- B4 magnesium oxide, in the ZnO lattice: PBEsol nearest-neighbor distance averaged over all atoms 1.966 angstrom, average nearest-neighbor distance at the 4-coordinate Mg site 1.971 angstrom
- CdInAlO4 (R3m), in the MgInAlO4 lattice: PBE nearest-neighbor distance averaged over all atoms 1.933 angstrom, average nearest-neighbor distance at the 4-coordinate Cd site 2.097 angstrom
- ordered In0.5Ga0.5Sb0.25As0.5P0.25 (Pmm2), in the In2Al2SbAs2P lattice: PBE nearest-neighbor distance averaged over all atoms 2.536 angstrom, average nearest-neighbor distance at the 4-coordinate Ga site 2.542 angstrom
- PdSTe (P3m1), in the HfSTe lattice: PBE+D3(BJ) nearest-neighbor distance averaged over all atoms 2.524 angstrom, average nearest-neighbor distance at the 3-coordinate Pd site 2.468 angstrom
- Ta2CN (P3m1), under biaxial strain of -3% in the (0001) plane, other dimensions fixed: r2SCAN nearest-neighbor distance averaged over all atoms 2.000 angstrom, distance from carbon to the closest atom in its first coordination shell 2.005 angstrom, largest C–ligand distance in the first coordination shell 2.037 angstrom
- orthorhombic LaScO3 (Pnma), +2.4% biaxial strain in the (001) plane, other dimensions held: PBE nearest-neighbor distance averaged over all atoms 2.198 angstrom, distance from lanthanum to the closest atom in its first coordination shell 2.408 angstrom, largest La–ligand distance in the first coordination shell 2.989 angstrom
- CdSnF6 (R-3), +4.5% biaxial strain in the (0001) plane, other dimensions held: PBE nearest-neighbor distance averaged over all atoms 2.034 angstrom, distance from cadmium to the closest atom in its first coordination shell 2.263 angstrom, largest Cd–ligand distance in the first coordination shell 2.263 angstrom
- TiNbO4 (Cmmm), +2.25% shear strain between [010] and [001]: PBE nearest-neighbor distance averaged over all atoms 2.005 angstrom, distance from oxygen to the closest atom in its first coordination shell 1.990 angstrom, largest O–ligand distance in the first coordination shell 2.049 angstrom
- ordered Na0.5Li0.5BiO3 (R3), in the NaLiNb2O6 lattice: PBEsol nearest-neighbor distance averaged over all atoms 2.029 angstrom, average nearest-neighbor distance at the 6-coordinate Bi site 2.093 angstrom
- ZrSnAs2I2 (P2/m), +3% biaxial strain in the (100) plane, other dimensions held: PBE+D3(BJ) nearest-neighbor distance averaged over all atoms 2.793 angstrom, distance from zirconium to the closest atom in its first coordination shell 2.721 angstrom, largest Zr–ligand distance in the first coordination shell 2.932 angstrom
- InPN2 (P3m1), in the InBN2 lattice: PBEsol nearest-neighbor distance averaged over all atoms 1.772 angstrom, average distance from the P site to the atoms in its nearest-neighbour shell 1.610 angstrom
- VFe2Al (Fm-3m), -4.5% uniaxial strain along [001], other dimensions held: PBEsol nearest-neighbor distance averaged over all atoms 2.406 angstrom, distance from aluminum to the closest atom in its first coordination shell 2.406 angstrom, largest Al–ligand distance in the first coordination shell 2.406 angstrom
- scandium nitride (Fm-3m), in the TiN lattice: PBEsol nearest-neighbor distance averaged over all atoms 2.103 angstrom, average nearest-neighbor distance at the 6-coordinate Sc site 2.103 angstrom
- MgHgSe2 (R3m), on the lattice of MgHgS2: r2SCAN nearest-neighbor distance averaged over all atoms 2.485 angstrom, average nearest-neighbor distance at the 4-coordinate Se site 2.512 angstrom
- NaLaVO4 (I4mm), [001], [100] shear strain component = +5.4%: PBE nearest-neighbor distance averaged over all atoms 2.049 angstrom, distance from oxygen to the closest atom in its first coordination shell 1.842 angstrom, largest O–ligand distance in the first coordination shell 2.337 angstrom
- ScB3N4 (Pmm2), in the AlB3N4 lattice: PBE+D3(BJ) nearest-neighbor distance averaged over all atoms 1.489 angstrom, average nearest-neighbor distance at the 3-coordinate Sc site 1.756 angstrom
- ZrTaC2 (P4/mmm), [001], [110] shear strain component = +2.25%: PBEsol nearest-neighbor distance averaged over all atoms 2.265 angstrom, distance from carbon to the closest atom in its first coordination shell 2.265 angstrom, largest C–ligand distance in the first coordination shell 2.278 angstrom
- WMnB8 (P2/m), in the CrMnB8 lattice: PBEsol nearest-neighbor distance averaged over all atoms 1.770 angstrom, average nearest-neighbor distance at the 12-coordinate W site 2.197 angstrom
- Cd2HgTe3 (I-4m2), under biaxial strain of -2.4% in the (001) plane, other dimensions fixed: PBEsol nearest-neighbor distance averaged over all atoms 2.768 angstrom, distance from mercury to the closest atom in its first coordination shell 2.776 angstrom, largest Hg–ligand distance in the first coordination shell 2.776 angstrom
- ordered SnSe0.5Te0.5 (Pmn21), in the Ge2SeTe lattice: r2SCAN+rVV10 nearest-neighbor distance averaged over all atoms 2.805 angstrom, average nearest-neighbor distance at the 3-coordinate Sn site 2.825 angstrom
- CoPdGe2 (Pmn21), ε = +3% along [100], all other strain components zero: PBEsol nearest-neighbor distance averaged over all atoms 2.400 angstrom, distance from palladium to the closest atom in its first coordination shell 2.392 angstrom, largest Pd–ligand distance in the first coordination shell 2.962 angstrom
- ordered W0.5Mo0.5IrCo2 (Amm2), [001], [100] shear strain component = +3.6%: PBEsol nearest-neighbor distance averaged over all atoms 2.511 angstrom, distance from iridium to the closest atom in its first coordination shell 2.529 angstrom, largest Ir–ligand distance in the first coordination shell 2.712 angstrom
- ScVIr6B (F-43m), in the ScNbIr6B lattice: PBE nearest-neighbor distance averaged over all atoms 2.255 angstrom, average nearest-neighbor distance at the 12-coordinate V site 2.843 angstrom
- TiCoNi2Al2 (Amm2), ε = +1.6% along [010], all other strain components zero: r2SCAN nearest-neighbor distance averaged over all atoms 2.427 angstrom, distance from titanium to the closest atom in its first coordination shell 2.481 angstrom, largest Ti–ligand distance in the first coordination shell 3.113 angstrom